First-principles data

[optB88-vdW//r2SCAN+rVV10] clean (0001) facet of Ru, reaction RuO4 → RuO4* (between the inhibitors) at a full inhibitor layer of butanethiol (bound by BuSH → C4H9S* + ½ H2; 5.7 per nm²), in-plane cell area 1.57 nm² (remark: not checked against measurements; its electronic state is in doubt; the inhibitors move aside, over an unknown barrier): ΔE_rxn (separated reactants → adsorbed products) = -2.71 eV
[ωB97M-V//ωB97X-D3(BJ)] gaseous InH2(NiPr2), name: (diisopropylamido)dihydridoindium: cation relaxation energy (E_relaxed − E_neutral geometry) = -0.55 eV
[DFT-r2SCAN] Al (space group Fm3̄m), defect pair of silicon and off-center fluorine, each replacing one aluminum atom,, supercell of 108 sites, pair distance 4.48 Å, ideal sites 4.88 Å apart, 1 shared host neighbour, F with 3 neighbouring Al: V_rel(pair) − ΣV_rel(isolated defects) = 0.2 Å^3, maximum displacement d_max of the host atoms = 0.21 Å, net Bader charge of silicon = -1.71 e, nearest Si–Al separation = 2.72 Å, off-centre shift of silicon relative to its lattice site = 0.10 Å, net Bader charge of fluorine = -1.05 e
[ωB97M-V//r2SCAN+rVV10] 2,2,6,6-tetramethyl-3,5-heptanedione (enol) adsorbed on hydroxylated monoclinic HfO2(-111), with 2.3 terminal OH and 2.3 bridging OH per nm², coverage 0.57 per nm², reacted: split into C11H19O2 (on Hf) and H (on O), 1 O-H bond opened (remark: not checked against measurements; other products may be lower): adsorption energy of the reacted state relative to the gas-phase molecule (negative if exothermic) = -2.21 eV
[ωB97X-D3(BJ)] gaseous BaCl2⁻, doublet, anion of: barium dichloride: charge on the Ba atom from Hirshfeld population analysis (HPA) = 0.07 e, net charge on each Cl atom from Hirshfeld population analysis = -0.54 e, Hirshfeld ρs(Ba) = 0.98, Hirshfeld spin population per Cl atom = 0.01
[DFT-r2SCAN] amorphous multicomponent oxide with In, Ga and Zn cations in a mole ratio of 1:3:2, O vacancy holding one H (charge 0; as H on metal; the missing O was bonded to 1 In and 2 Ga; nearest metals Ga at 1.6 Å, Ga at 1.9 Å, In at 2.5 Å, Zn at 3.3 Å and In at 3.5 Å) (remark: not checked against measurements; a learned potential made the glass; it may ionize in a larger cell; this form is never the stable one in HSE06): rms EPR linewidth ΔB_rms (whole pattern, In, Ga and H hyperfine structure) = 128.1 mT, residual In, Ga and H hyperfine-induced ESR width without the dominant nucleus (SD of the full spectrum about its centre) = 80.6 mT, PR_spin (fraction of cell, ≈170 atoms) = 0.039
[r2SCAN+rVV10] monoclinic (P21/c) Hf0.5Zr0.5O2 with Al on 6.25% of the cation sites and compensating vacancies on 1.56% of the O sites, clamped to the polar phase's (001) plane at -2% biaxial strain, in its own lowest orientation, one quasi-random Hf15Zr15Al2O63 cell: density ρ = 7.935 g/cm3, effective infrared-active mode frequency = 355 1/cm
[RPBE//rev-vdW-DF2] the reaction Al(N(CH3)2)F* → Al(N(CH3)2)* + F* on Al-terminated Al3Ta(110) (remark: this method puts whole depositions too far uphill): energy change of the surface reaction, each species adsorbed on its own = 0.83 eV
[DFT-r2SCAN] a-Ga-Zn-O (cation ratio Ga:Zn = 1:1), Ga atom (bonded to 4 O; 3.15 Å from the defect) at an O vacancy (charge +2; the missing O was bonded to 1 Ga and 3 Zn; nearest metals Zn at 2.0 Å, Zn at 2.3 Å, Zn at 2.5 Å, Ga at 3.2 Å and Ga at 3.2 Å) (remark: not checked against measurements; a learned potential made the glass; includes a lasting rearrangement of the glass; without the cell's charged background, about 0.2 eV higher per unit of positive charge; with the core hole its sign may differ): Ga 1s BE shift (initial state only) vs. mean Ga BE of the defect-free film = 1.11 eV, initial-state Ga 1s core-level shift (CLS) from the same atom's binding energy in the pristine structure = 1.32 eV
[PBE0-D3(BJ)//ωB97X-D3(BJ)] gas-phase dissociative electron attachment e⁻ + VCl3(NHMe) → VCl3 + NHMe⁻ (remark: not checked against measurements): 0 K thermochemical threshold energy = 2.50 eV
[optB88-vdW on rev-vdW-DF2 geometries] bare Cu(111), ordered monolayer of the amine C4H11N (R-NH2 → RNH2*, R = butyl), 4.55 molecules per nm², 1 per cell (remark: not checked against measurements): SAM formation energy per molecule vs the unfunctionalized surface and gas-phase precursor (negative if exothermic) = -0.97 eV
[rev-vdW-DF2//r2SCAN+rVV10] LaCl₃(101̄0) surface, reaction La* + pyridine(g) → La(py)* (py = pyridine) at a top La atom (originally bonded to 8 Cl), 1.96 nm² slab cell (remark: not checked against measurements): energy change on ligand uptake = -1.20 eV
[harmonic transition-state theory on RPBE//rev-vdW-DF2] scission of a ring bond in cyclo[C(CHC)CHCHCHCH]*, yielding CHCHC(CHC)CHCH*, on Co(0001): lg(k_fwd/s⁻¹) at 200 °C = 2.7, lg(k_fwd/s⁻¹) at 300 °C = 4.4, lg(k_fwd/s⁻¹) at 400 °C = 5.7, decadic logarithm of the backward rate coefficient in s⁻¹ at 300 °C = 8.9
[PBEsol on rescaled r2SCAN geometries] NiSi (space group Pnma), freestanding 1.84-nm-thick (010)-oriented thin film, d = 11 ML, current parallel to [100], T = 300 K (remark: not checked against measurements): ballistic electrical conductance per unit width with a rigid -0.2 eV shift of the Fermi level = 12.8 G₀/nm, ballistic electrical conductance per unit width with a rigid -0.1 eV shift of the Fermi level = 13.3 G₀/nm, ballistic electrical conductance per unit width with a rigid +0.1 eV shift of the Fermi level = 14.3 G₀/nm, ballistic electrical conductance per unit width with a rigid +0.2 eV shift of the Fermi level = 14.0 G₀/nm
[r2SCAN+rVV10] PhSH adsorbed on hydroxylated α-Al2O3(0001), with 15.3 bridging OH per nm², non-dissociative adsorption, θ = 0.73 nm⁻² (remark: not checked against measurements): binding energy to the surface (negative if bound) = -0.77 eV
[rev-vdW-DF2] MoO(CH₃)F₃_ads on molybdenum (110) (remark: some starts fell apart, so it may be short-lived): sum of net atomic Bader charges over the adsorbate = -1.85 e, ΔΦ (after minus before adsorption) at one adsorbate per 1.12 nm² = 0.16 eV, wavenumber of the stiffest harmonic adsorbate mode = 3039 1/cm
[LAK on r2SCAN geometries] amorphous Ga₂O₃ (a-Ga₂O₃), O atom (bonded to 3 Ga; 2.96 Å from the defect) (the higher in coupling of 2 such) at an O vacancy (charge 0; the missing O was bonded to 3 Ga; nearest metals Ga at 1.3 Å, Ga at 1.7 Å, Ga at 3.0 Å, Ga at 3.2 Å and Ga at 3.3 Å) (remark: such values missed their lab check; a learned potential made the glass; includes a lasting rearrangement of the glass): ¹⁷O QCC (C_Q) = 5.50 MHz
[DFT-r2SCAN] a-In-Ga-O (cation ratio In:Ga = 2:1), Ga atom (bonded to 4 O; 3.29 Å from the defect) at interstitial H (charge -1; as H on metal; nearest metals Ga at 1.8 Å, In at 1.8 Å, In at 2.9 Å, Ga at 3.0 Å and Ga at 3.3 Å) (remark: such values missed their lab check; a learned potential made the glass; usually not the lowest form at this charge): nuclear quadrupole coupling constant C_Q of ⁷¹Ga = 22.5 MHz, electric-field-gradient (EFG) asymmetry η = 0.44
[ωB97M-V/C-PCM//B3LYP-D4] the aqueous cleavage of the Si-Sb bond of SiH2(OH)-SbH2 (a cluster model of antimony-doped silicon) by OH⁻, 3 further explicit waters, etchant at 1 mol/L, an alternative to the lowest path found, direct path with no adduct (remark: this method missed its lab check): activation free energy at 25 °C (largest rise from the reactants or any earlier minimum) = 54.6 kJ mol⁻¹
[DFT-r2SCAN] low-density amorphous structure of InGaZnO₄ at 5.24 grams per cubic centimetre, Zn atom (bonded to 5 O at 1.99 to 2.19 Å) (the lower in coupling of 2 such), non-defective cell, melt-quench realization 5 (remark: such values missed their lab check; a learned potential made the glass): ⁶⁷Zn quadrupolar coupling constant C_Q = -17.0 MHz, electric-field-gradient (EFG) asymmetry η = 0.71
[ωB97X-D3(BJ)] gaseous RhCp(CO)(N2)⁻, doublet, in loosely held pieces, anion of: carbonyl(cyclopentadienyl)(dinitrogen)rhodium: minimum internuclear distance r_min(Rh–C) = 1.802 Å, minimum internuclear distance r_min(Rh–N) = 4.026 Å
[DFT-PBEsol] perovskite-type SrTiO₃ in which hafnium replaces 1 of the titanium atoms in 4 formula units, (001) film coherently strained to SrMoO₃, space group P1 (remark: not checked against measurements; for one orientation of the dopants): wavenumber of the lowest-lying optic mode at the Brillouin-zone centre (20-atom cell, no LO–TO splitting) = 34 1/cm, frequency of the highest zone-center optical mode (20 atoms per cell, no LO/TO splitting) = 824 1/cm
[DFT-r2SCAN] VSi2 (space group P6222), free-standing 0.48 nm diameter [0001] nanowire, 9 atoms per repeat, as V3Si6, 300 K, current along the wire (remark: not checked against measurements; partly reconstructed from the ideal cut; magnetic here, unlike the bulk, perhaps spuriously; functionals differ widely on its moments; a lower magnetic state may have been missed): ballistic Landauer conductance at μ − EF = -0.2 eV = 1.40 G₀, ballistic Landauer conductance at μ − EF = -0.1 eV = 1.08 G₀, ballistic Landauer conductance at μ − EF = +0.1 eV = 1.40 G₀, ballistic Landauer conductance at μ − EF = +0.2 eV = 1.12 G₀
[ωB97M-V//r2SCAN+rVV10] trifluoroacetylacetone (enol) adsorbed on bare anatase TiO2(101), non-dissociative adsorption, θ = 0.86 nm⁻² (remark: not checked against measurements): binding energy to the surface (negative if bound) = -1.31 eV